Computed values

crystal  system  theory  remark  result
methylated a-SiO2 (SiOCH model) with 2.8 Si-CH3 and 1.4 OH per nm²  reaction Ru(dmbd)(CO)3 → Ru(dmbd)(CO)2* + CO (Ru(dmbd)(CO)3 = tricarbonyl(2,3-dimethylbutadiene)ruthenium), 1.45 nm² of surface per supercell  rev-vdW-DF2//r²SCAN+rVV10  not checked against measurements; one patch of a glass that a learned potential made; the slab may have a lower form  reaction energy (from the separated reactants to the adsorbed products) 0.77 eV; reaction energy (from the separated reactants to the separated products) 1.13 eV; desorption energy of the gaseous product 0.36 eV
loss of one F atom from adsorbed AlF3 to the W(110) surface, leaving AlF2* and F*  -  RPBE//rev-vdW-DF2  this method puts whole depositions too far uphill  reaction energy (each species adsorbed separately) 0.49 eV
the reaction MoOCl3* → MoCl3* + O* on Mo/N-terminated β-Mo2N(001)  -  r²SCAN+rVV10//rev-vdW-DF2  this method puts whole depositions too far uphill  reaction energy (each species adsorbed separately) 1.00 eV
bimolecular surface reaction of RuCl2(CO)3 and AlH3 adsorbates to RuCl(CO)3 and AlH3Cl adsorbates on the (0001) face of ruthenium  -  r²SCAN+rVV10//rev-vdW-DF2  this method puts whole depositions too far uphill  reaction energy (each species adsorbed separately) -1.41 eV
bimolecular surface reaction of Al(CH3)2 and MoO2F2 adsorbates to Al(CH3)2F and MoO2F adsorbates on the (110) face of molybdenum  -  optB88-vdW//rev-vdW-DF2  this method puts whole depositions too far uphill; a pose with a barely broken bond is lower  reaction energy (each species adsorbed separately) -0.70 eV
reaction Al(CH3CH(CH2)CH3)(N(CH3)2)* → Al(CH3CH(CH2)CH3)* + N(CH3)2* on Al-terminated Al3Ta(110)  -  r²SCAN+rVV10//rev-vdW-DF2  this method puts whole depositions too far uphill  reaction energy (each species adsorbed separately) 0.58 eV
AlN(0001), with NH2 on three in four of the top Al atoms and NH3 on the rest  reaction N-H* + Mo(C6H6)2 → N-Mo(C6H6)(C6H6·H)*, 1.00 nm² cell  optB88-vdW//r²SCAN+rVV10  not checked against measurements; a structure isn't fully relaxed; the polar slab has an unscreened field  reaction energy (from the separated reactants to the adsorbed products) 1.29 eV
Al(CH3)2* → Al(CH3)* + CH3* on Rh(111)  -  RPBE//rev-vdW-DF2  this method puts whole depositions too far uphill  reaction energy (each species adsorbed separately) -0.08 eV
reaction H2* + Cl* → HCl* + H* on Si-terminated Mo3Si(110)  -  RPBE//rev-vdW-DF2  not checked against measurements  reaction energy (each species adsorbed separately) 1.02 eV
otherwise H-passivated Ge(110) surface  reaction Br* + H* → HBr(g) (recombinative desorption) at two bonded surface atoms (Ge-Br and Sn-H), slab model with a 1.36 nm² lateral cell  RPBE//r²SCAN+rVV10  not checked against measurements  reaction energy (to the separated products) 0.98 eV; reaction energy (to the adsorbed products, before desorption) 1.14 eV; desorption energy of the gaseous product -0.16 eV
Ir(111) with a terrace Cl coverage of 1.0 nm⁻²  etch step *IrCl2 + *Cl → IrCl3(g) (the Ir is an adatom, and takes Cl from the terrace), periodic surface cell, 1.02 nm² in area  r²SCAN+rVV10  not checked against measurements; other bonds change too; the initial surface has a lower form; the open-shell product is less sure  reaction energy (to the separated products) 4.76 eV
β-Si3N4(0001) with 6.0 × 10¹⁴ cm⁻² OH and 6.0 × 10¹⁴ cm⁻² NH  reaction Ru(dmbd)(CO)3 → Ru(dmbd)(CO)2* + CO (Ru(dmbd)(CO)3 = tricarbonyl(2,3-dimethylbutadiene)ruthenium), 1.50 nm² of surface per supercell  ωB97M-V//r²SCAN+rVV10  not checked against measurements; the slab has a lower form  reaction energy (from the separated reactants to the adsorbed products) 0.36 eV; reaction energy (from the separated reactants to the separated products) 0.56 eV; desorption energy of the gaseous product 0.20 eV
reaction NH* + O* → OH* + N* on Si-terminated hexagonal MoSi2(10-11)  -  RPBE//rev-vdW-DF2  not checked against measurements  reaction energy (each species adsorbed separately) 0.90 eV
loss of one Cl atom from adsorbed AlCl3I to the Al/Sc-terminated Al3Sc(111) surface, leaving AlCl2I* and Cl*  -  r²SCAN+rVV10//rev-vdW-DF2  this method puts whole depositions too far uphill  reaction energy (each species adsorbed separately) -0.78 eV
non-crystalline Al2O3 with 7.2 surface OH groups per square nanometer  reaction WF6 → WF5* + F* at a full inhibitor layer of aniline (bound by aniline + OH* → C6H6N* + H2O; 4.5 per nm²), less one molecule per cell,, 1.11 nm² of surface per supercell  HSE06-D3(BJ)//r²SCAN+rVV10  not checked against measurements; one patch of a glass that a learned potential made; the slab has a lower form  reaction energy (from the separated reactants to the adsorbed products) -0.33 eV
disordered RuO2 layer on Ru(0001), with 3.8 OH per nm² (a model of ruthenium's native oxide)  reaction [C4H12NSi]* + Ru(tmm)(CO)3 → [C4H12NSi]Ru(tmm)(CO)2* + CO (Ru(tmm)(CO)3 = tricarbonyl(trimethylenemethane)ruthenium) at a full inhibitor layer of bis(dimethylamino)dimethylsilane (bound by SiMe2(NMe2)2 + H* → SiC4H12N* + C2H7N; 1.9 per nm²), less one molecule per cell,, 1.57 nm² cell  r²SCAN+rVV10  not checked against measurements; one patch of a glass that a learned potential made  reaction energy (from the separated reactants to the adsorbed products) 0.75 eV
reaction Ti(CH3)2(Cp)* → Ti(CH3)2* + (Cp)* on Si-terminated C54-TiSi2(111)  -  rev-vdW-DF2  this method puts whole depositions too far uphill; the surface itself rearranges  reaction energy (each species adsorbed separately) 0.45 eV
SiH3I* → SiH2I* + H* on the Si-terminated TaSi2(10-12) surface  -  rev-vdW-DF2  not checked against measurements  reaction energy (each species adsorbed separately) -1.06 eV
bare Cu(111) slab  reaction SiPh(OMe)3 → C9H13O3Si* + H* (by C-H scission; SiPh(OMe)3 = trimethoxy(phenyl)silane), 1.48 nm² of surface per supercell  optB88-vdW//r²SCAN+rVV10  not checked against measurements  reaction energy (from the separated reactants to the adsorbed products) -0.25 eV
reaction Al(N(CH3)2)2(CH3)* → Al(N(CH3)2)2* + CH3* on Al-terminated γ-TiAl(110)  -  RPBE//rev-vdW-DF2  this method puts whole depositions too far uphill  reaction energy (each species adsorbed separately) 0.12 eV
transfer of an N,N'-diisopropylacetamidinato ligand from Al(iPr-amd)(C2H5)2* to the Al/Ni-terminated NiAl(110) surface, leaving Al(C2H5)2*  iPr-amd: N,N'-diisopropylacetamidinate  r²SCAN+rVV10//rev-vdW-DF2  this method puts whole depositions too far uphill  reaction energy (each species adsorbed separately) -0.39 eV
otherwise clean silicon (001)-(2×1) surface  reaction H* + H* → H2(g) (recombinative desorption) at the two atoms of one dimer (Si-H and C-H), slab model with a 2.36 nm² lateral cell  HSE06-D3(BJ)//r²SCAN+rVV10  not checked against measurements  reaction energy (to the separated products) 2.28 eV; reaction energy (to the adsorbed products, before desorption) 2.21 eV; desorption energy of the gaseous product 0.07 eV
loss of one H atom from adsorbed CH3CH(CH2)NC(CH3)NCH(CH3)CH3 to the Al/Co-terminated CoAl(110) surface, leaving CH3CH(CH)NC(CH3)NCH(CH3)CH3* and H*  -  r²SCAN+rVV10//rev-vdW-DF2  not checked against measurements; the program warned about an electronic state; the slab's lower magnetic state isn't used  reaction energy (each species adsorbed separately) -0.18 eV
TaN(10-11) surface reaction Ta(NH)Br4* → Ta(NH)Br3* + Br* (ε phase, N-terminated slab)  -  RPBE//rev-vdW-DF2  this method puts whole depositions too far uphill  reaction energy (each species adsorbed separately) -1.00 eV